First-principles data

DFT-r2SCAN predicts that MgCdZr2Zn2 (Imma) has an avg. distance from Cd to its 12 NNs of 3.013 Å.
DFT-r2SCAN gives AlGaB2N4 (R3m, rhombohedral) a harmonic mean of the directional hole effective masses of 0.637 m_e.
DFT-PBEsol gives RbSbO2 (C2/c, monoclinic) a computed E_g (direct) of 2.125 eV.
Stillinger-Weber (force field) gives ZnCd3STe3 (R3m, rhombohedral) (+3% biaxial strain in the (11-20) plane) a strain energy E_s of 14.56 meV atom⁻¹ and a mean in-plane stress (negative in compression) of 2.516 GPa.
rVV10 gives Ti2SSeTe2 (P3m1) (remark: doubtful: the cell is unstable against strain in DFT) an elastic modulus C11 of 15.53 GPa, an elastic modulus C12 of 89.76 GPa, an elastic modulus C13 of 18.70 GPa, an elastic modulus C33 of 43.55 GPa and an elastic modulus C44 of 4.29 GPa.
rVV10 gives CrF6 (R-3) (at 2 GPa) a computed E_g (direct) of 1.790 eV.
PET-OMAD-S (machine-learned potential) predicts that delafossite InCuO2 (R-3m) has a direction-averaged lattice contribution to the thermal conductivity at room temperature of 17.71 W/(m K), a basal-plane (⊥ c) lattice thermal conductivity at room temperature of 13.91 W/(m K), a κ_L,c(300 K) of 25.32 W/(m K) and an isotopically pure lattice thermal conductivity κ_pure at room temperature, averaged over x, y and z of 18.08 W/(m K).
PET-OMAD-S (machine-learned potential) gives Al2CO (P-4m2, tetragonal) (+1% biaxial strain in the (001) plane) a volume per atom of 11 Å3/atom.
DFT (LDA) predicts that LuBrI2 (P21/m, monoclinic) has a computed electronic band gap of 2.4 eV.
DFT-PBEsol gives Bi2WO6 (Aea2) (-2.25% uniaxial strain along [010], other dimensions held) a lowest ω_opt(Γ) (< 0 if imaginary) of -57.31 1/cm, an average electronic part of the relative permittivity of 6.460 and a polarization-averaged long-wavelength refractive index of 2.542.
HSE12s predicts that Tl4SbBi3 (P-43m, cubic) (remark: without LO-TO splitting) has a highest Γ-point phonon frequency of 133 1/cm.
DFT (LDA) gives Cd4MgSe2Te3 (I-4m2, tetragonal) a computed E_g (direct) of 0.529 eV.
DFT (LDA) predicts that In6NP4As (P3m1, trigonal) (remark: doubtful: it includes the strain energy of another functional's geometry) has an enthalpy of formation of -0.1 eV per atom.
DFT-HSE06 predicts that Zn3Cd3S2Te4 (Cm, monoclinic) (+1.5% biaxial strain in the (001) plane, other dimensions held) has a computed E_g (direct) of 1.026 eV, a strain energy E_s of 4.322 meV atom⁻¹ and a mean in-plane stress (negative in compression) of 1.552 GPa.
DFT (LDA) gives GaInCu2Te2Se2 (Fmm2, orthorhombic) a volume per atom of 25 Å3/atom.
DFT (LDA) gives intermetallic MoRhPt (I4mm, tetragonal) a c-axis resistivity scaling figure of merit (ρ_0λ) of 15.86 10⁻¹⁶ Ω m².
DFT-HSE06 gives calcium cobalt silicide (CaCo2Si2) (I4/mmm, tetragonal) a density of electronic states g(E) within roughly 0.2 eV on either side of the Fermi level of 0.220 states/eV per atom.
DFT-r2SCAN predicts that SbInF6 (R-3, rhombohedral) (remark: without LO-TO splitting) has a highest Γ-point phonon frequency of 540 1/cm.
DFT-PBEsol gives Sc3PTe2 (I4/mmm) a crystallographic density D_x of 5.191 g/cm3, a mean nearest-neighbour (NN) spacing of 2.639 Å, an a of 3.926 Å, a lattice parameter c of 17.48 Å and an avg. NN distance at the Sc site (6 neighbors) of 2.848 Å.
BEEF-vdW predicts that intermetallic Pt5Au (P4/mmm, tetragonal) has a lowest ω_opt(Γ) (< 0 if imaginary) of 41.31 1/cm.
DFT-PBEsol gives Sr2Mn4PbGe3 (Amm2) a lowest ω_opt(Γ) (< 0 if imaginary) of 63.05 1/cm.
DFT-r2SCAN predicts that intermetallic Sc2RuCo (P4/mmm, tetragonal) has a crystallographic density D_x of 6.640 g/cm3, a mean nearest-neighbour (NN) spacing of 2.723 Å, an a of 3.154 Å, a lattice parameter c of 6.282 Å and an avg. NN distance at the Co site (8 neighbors) of 2.718 Å.
PET-MAD-S 1.6 (machine-learned potential) predicts that yttrium hafnium zirconium nitride (Y4HfZrN6) (C2/m, monoclinic) (-2.4% biaxial strain in the (001) plane) has a lowest ω_opt(Γ) (< 0 if imaginary) of 122.1 1/cm.
DFT-r2SCAN predicts that copper mercury indium selenide (CuHg2InSe4) (I-4, tetragonal) (+0.5% biaxial strain in the (001) plane) has a strain energy E_s of 0.199 meV atom⁻¹ and a mean in-plane stress (negative in compression) of 0.237 GPa.